Simulation summary

monoclinic HgSb₂Se₂Cl₂ in C2/m, +1.6% (001) biaxial strain by optB88-vdW => volume 27.7 Å³ per atom
Au4Ag in C2/m by BEEF-vdW => volume 18.6 Å³ per atom
Sc2BiSbO8 in Cmmm by r²SCAN => volume 12.4 Å³ per atom
Ta3Nb5Au2 in Amm2 by BEEF-vdW => volume 18.2 Å³ per atom
tetragonal CoHfSrAs₂ in I4̄m2 by r²SCAN => volume 21.6 Å³ per atom
orthorhombic Al₂Ga₂PAs₃ in Fmm2 by GGA-PBEsol => volume 22.1 Å³ per atom
rhombohedral AsAt₃ in R3̄, external pressure of 1.5 GPa by LDA => volume 35.4 Å³ per atom
monoclinic sodium aurate in C2/m by SevenNet-0+D3(BJ) (machine-learned potential) => volume 13.3 Å³ per atom